formula & space group & functional & remark & formation energy [eV/atom] \\
\hline
Hg4SSe2Te & P3m1 & GGA-PBEsol & - & -0.15 \\
gallium selenide Ga₆Se₇ & No. 11 & GGA-PBE & doubtful: it includes the strain energy of another functional's geometry & -0.43 \\
sodium magnesium aluminum sulfide NaMgAlS₃ & No. 15 & GGA-PBEsol & - & -1.08 \\
Al₃As₂Sb & No. 44 & DFT-LDA & doubtful: it includes the strain energy of another functional's geometry & -0.36 \\
ordered Ga₀.₇₅Al₀.₂₅As & No. 115 & PET-MAD-S 1.6 (machine-learned potential) & - & -0.49 \\
Sn₃Ge₄Si₅ & No. 156 & GGA-PBE & - & 0.14 \\
CaZnFe4O8 & R3m & GGA-PBE & - & -1.48 \\
lutetium europium molybdenum boride LuEu₄Mo₂B₇ & No. 65 & PBE+U & - & 0.28 \\